DFT results

SrPdSi (P2_13, #198), r²SCAN geometry by r2SCAN+SOC => specific Sharvin conductance, (001) plane 0.171 ×10¹⁵ S/m², specific Sharvin conductance, (110) plane 0.183 ×10¹⁵ S/m², specific Sharvin conductance, (111) plane 0.189 ×10¹⁵ S/m²
alpha-quartz SiO2 (P3_221, #154), Cr replacing Si (Cr_{Si}), N↑ − N↓ equivalent to 2 μB at q = 0 and 3 μB at q = -1 by DFT-HSE06 => mass-weighted displacement ΔQ between charge states 0 and -1 3.91 amu^½ Å, peak atomic displacement for the 0/-1 charge-state pair 0.36 Å
one H2 molecule on free-standing monolayer 1H-WSe2 with two Se vacancies, one in each face and as close as they can be by r2SCAN+rVV10 (remark: the gas bonds to the opening on its way, and may stay there; the molecule splits and forms again on the way; the molecule can also react with the sheet) => ΔZPE at the permeation transition state relative to the gas phase 0.111 eV
m-HfO2, H–N complex (H_{i}–N_{O}), charge 0, on the O site with 3 Hf at 2.04 to 2.14 Å, atom: N with 1 H at 1.03 Å, 3 Hf at 2.11 to 2.19 Å and 2 O at 2.58 to 2.63 Å, part of the defect by r2SCAN ΔSCF (remark: such values missed their lab check) => N 1s XPS chemical shift vs. N on the O site (q = -1) 1.13 eV, N 1s BE shift due to initial-state effects, relative to the N-on-O defect at q = -1 0.57 eV, core-hole screening contribution to the N 1s binding-energy shift with respect to substitutional N_O with charge -1 0.56 eV